Simulation summary

* Cl on O's site in amorphous In-Ga-Zn oxide (In:Ga:Zn = 5:1:3), at an O site originally bonded to Zn at 1.99 Å, In at 2.05 Å, In at 2.09 Å: r2SCAN meta-GGA (remark: a learned potential made the glass; not checked against measurements; one site in one model; includes a lasting rearrangement of the glass) reaction energy of filling the O vacancy (negative if favourable) (from ½Cl2, charge 0 when empty and +1 when filled, Fermi level at the conduction band minimum) -2.52 eV, reaction energy of filling the O vacancy (negative if favourable) (from ½Cl2, charge +2 when empty and +1 when filled, Fermi level at the conduction band minimum) -2.07 eV